Calculations on Ni4GeSi3 [R3] (+2.4% biaxial strain in the (0001) plane) with r2SCAN yield a lattice strain perpendicular to the (0001) planes of -2.572 %.

With PBE, we obtain for a free-standing 2D crystal of Bi2Se2Te an electron effective mass m* of 0.10 m0.

Calculations on cubic Li2AgAl [Fm-3m, No. 225] with r2SCAN+rVV10 yield an electronic density of states near the Fermi level (within about 0.2 eV) of 0.284 states/eV per atom and an avg. Fermi velocity vF of 11.13 10⁵ m/s.

Calculations on trigonal In2Ga3AlP6 [P3m1, No. 156] with GFN1-xTB (tight binding) yield an atomic volume of 23.3 Å³ per atom.

With MACE-MPA-0 (machine-learned potential), we obtain for Sc2InN3 [P-3m1] a formation energy per atom of -1.19 eV/atom.

With PET-MAD-S 1.6 (machine-learned potential), we obtain for Sr2ZrTiO6 [I4/m] an atomic volume of 12.9 Å³ per atom.

With rev-vdW-DF2, we obtain for tetragonal ordered Zr0.5Hf0.5O2 [P-4m2, No. 115] (+2% biaxial strain in the (001) plane) (remark: without LO-TO splitting) a top zone-centre optical mode of 634 1/cm.

With PBEsol, we obtain for trigonal Hg3Zn3S5Se [P3m1, No. 156] a formation energy per atom of -0.44 eV/atom.

Calculations on Ba2ZrTiO6 [Fm-3m] (-0.8% biaxial strain in the (110) plane) with PBEsol yield an atomic volume of 13.4 Å³ per atom.

With MACE-MPA-0 (machine-learned potential), we obtain for tetragonal beta-Bi2O3 a ΔE relative to P21/c of 28.17 meV/atom.

Calculations on trigonal SnC9Si6 [P3m1, No. 156] with GFN1-xTB (tight binding) yield a lowest zone-center optical phonon frequency (negative if imaginary) of -73.20 1/cm.

Calculations on tetragonal SI2 [P4_2/mnm, No. 136] with LDA yield a calculated direct band gap of 0.935 eV.

With PBEsol, we obtain for Li2S3 [Cmc21] a bulk modulus B0 of 29 GPa.

With PBE, we obtain for tetragonal Sr2TiRuO6 [P4/mmm, No. 123] (at 4 GPa) (remark: doubtful) a magnetic moment of 0.07 μB/atom.

With EAM (force field), we obtain for rhombohedral TaCu [R-3m, No. 166] a lowest zone-center optical phonon frequency (negative if imaginary) of 73.14 1/cm.

With PBE, we obtain for 2H-WSSe a directionally averaged hole effective mass (harmonic mean) of 0.710 m0.